DFT results

We ran r2SCAN on intermetallic SmTl3(100) [Pm-3m] (SmTl termination above 2 Tl) and found that its E_vac − E_F is 3.30 eV.

We ran r2SCAN on C15 Be2Nb(100) (half a layer of Nb termination above 2 Be) and found that its E_vac − E_F is 3.76 eV.